First-principles data

| Formula | Case | Theory | Remark | Initial-state O 1s binding-energy shift (relative to its element's mean in the defect-free film) [eV] | Initial-state O 1s binding-energy shift (relative to the same atom without the defect) [eV] |
|---|---|---|---|---|---|
| amorphous InGaZnO4 of low density (4.75 g/cm³) | O atom (bonded to 2 In and 1 Zn; 3.59 Å from the defect) at interstitial H (charge -1; as a hydroxyl; nearest metals In at 2.5 Å, Zn at 2.5 Å, In at 2.8 Å, Ga at 2.9 Å and In at 3.0 Å) | r2SCAN | not checked against measurements; a learned potential made the glass; metals trap two of the electrons, and in HSE06 such forms are almost never as stable as charge +1; without the cell's charged background, about 0.2 eV higher per unit of positive charge; with the core hole its sign may differ | -0.25 | -0.02 |